Simulation summary

HfSiO4 [I41/amd], Ti on Hf's site next to interstitial H, charge 0, spin 1/2, about C1 symmetry, nucleus: Si with 4 O at 1.60 to 1.69 Å, 3.86 Å from the atom with the most spin | HSE06 hybrid DFT | net spin within the atom's Voronoi cell 0.000 electrons
a bilayer of GaSe-type Ga2SSe (Se-Ga-Ga-S from the bottom) on SnS2 with its upper layer shifted 1/6 of the cell's long diagonal from AbC CaaC stacking, sites lettered from the bottom, anions in capitals, strained to a common lattice, AbC AbbA is at 1/3 | r²SCAN+rVV10 (remark: not checked against measurements) | energy relative to AbC AbbA stacking 41.83 meV per unit cell | interlayer distance between facing atomic planes 3.576 Å | dipole potential step (upper vacuum relative to lower vacuum) -197.5 mV